Simulation summary

In<sub>3</sub>Ga<sub>3</sub>As<sub>4</sub>PSb (space group Pm) by LDA (remark: doubtful: it includes the strain energy of another functional's geometry) -> energy of mixing from In3Ga3As5Sb and In3Ga3P5Sb in the Pm structure 2.471 meV/atom